With vdW-DF3-opt1, we obtain for V [Im-3m] a density of states within about 0.4 eV of the Fermi level of 1.671 states/eV per atom.

With rVV10, we obtain for HgInTeI [P3m1] a volume of 37.7 Å³/atom.

With DFT (r2SCAN), we obtain for indium substituting for titanium in tetragonal Pd2Ti [I4/mmm] (substituted fraction x = 1/9) a substitution energy of 0.58 eV.

Calculations on a 2D slab of monoclinic Sb2SeTe2 [C2/m] (N = 2 layers) with rev-vdW-DF2 yield an electron affinity of 4.84 eV.

With HSE12, we obtain for monoclinic OsK2Br6(0 0 1) surface [C2/m] (d_slab = 5.9 Å) a largest spin moment on one atom of 1.522 μB.

With HISS, we obtain for trigonal AlNiPdHf(10-10) surface [P-3m1] (d_slab = 10.8 Å) (remark: doubtful: it includes the strain energy of another functional's geometry) a surface energy of 2.43 J/m2.

With WC, we obtain for cubic CaLi2Ge(1 1 0) surface [Fm-3m] (d_slab = 13.9 Å) (remark: doubtful: it includes the strain energy of another functional's geometry) a surface energy of 0.84 J/m2.

Calculations on TlAlSe2 [I4/mcm] with PBEsol+D3 yield a volume of 25.1 Å³/atom.

With HSE06+D3(BJ), we obtain for niobium substituting for hafnium (site 2 of 4) in trigonal ordered HfS1.25Se0.75 [P3m1] (substituted fraction x = 1/12) (remark: doubtful: it includes the strain energy of another functional's geometry) a substitution energy of 2.56 eV.

Calculations on a neutral nitrogen antisite on the carbon site in hexagonal CoCN2 [P63/mmc] (32-atom supercell, referenced to the pure elements) with hybrid DFT (HSE06) (remark: doubtful: it includes the strain energy of another functional's geometry) yield a formation energy of 1.30 eV.

Calculations on rhombohedral Pd2BaGe [R-3m] with DFT (PBEsol) yield a bulk modulus of 68 GPa.

Calculations on Te substituting for Se (site 2 of 4) in TiHf2TaSe8 [P2/m] (1 in 16) with r²SCAN+rVV10+SOC (remark: doubtful: it includes the strain energy of another functional's geometry) yield a substitution energy of 0.70 eV.

With SCAN+rVV10, we obtain for tin substituting for germanium in cubic Pd7Ge [Fm-3m] (substituted fraction x = 1/4) a density of states within about 0.4 eV of the Fermi level of 1.095 states/eV per atom.

With TPSSh, we obtain for rhombohedral GeAs2Te4 [R-3m] (remark: doubtful) a theoretical widest gap near the Fermi level of 0.604 eV and a theoretical gap between filled and empty levels of 0.604 eV.

With DFT (r2SCAN), we obtain for LiBa2RuO6 [R-3m] a lattice constant a of 5.706 Å and a lattice constant c of 28.02 Å.

Calculations on neutral hydrogen at an interstitial site in tetragonal HfYSb [P4/nmm] (supercell of 24 atoms) with MN12-SX yield a density of states within about 0.4 eV of the Fermi level of 0.566 states/eV per atom.

With DFT (PBEsol), we obtain for tetragonal Au3Mg5 [I4/mcm] a density of states within about 0.4 eV of the Fermi level of 0.270 states/eV per atom.

With DFT (r2SCAN), we obtain for a neutral Ag vacancy (site 4 of 4) in Ag7Cu2 [C2/m] (27-atom cell) a density of states within about 0.4 eV of the Fermi level of 0.256 states/eV per atom.

With SCAN, we obtain for Ca2YAgSe4 [P2/m] a formation energy of -1.79 eV/atom.

With hybrid DFT (HSE06), we obtain for the (100) surface of Sr2IrNiO6 [I4/m] (10.9 Å film) a largest spin moment on one atom of 1.711 μB.

With DFT (PBEsol), we obtain for the neutral rhodium vacancy (site 3 of 3) in orthorhombic NiRh5Ta2 [Pbam] (32-atom supercell, referenced to the pure elements) a formation energy of 2.80 eV.

Calculations on monoclinic AlVO3(1 0 0) surface [P21/m] (d_slab = 14.7 Å) with hybrid DFT (HSE06) (remark: not the ground state) yield a theoretical band gap of 2.64 eV.

With hybrid DFT (HSE06), we obtain for tetragonal Cu3RuY4 [P4/mmm] (remark: doubtful: it includes the strain energy of another functional's geometry) a formation energy of -0.32 eV/atom.

Calculations on orthorhombic TiSc2O5(0 0 1) surface [Cmcm] (d_slab = 10.0 Å) with DFT (PBEsol) yield an electron affinity of 3.95 eV.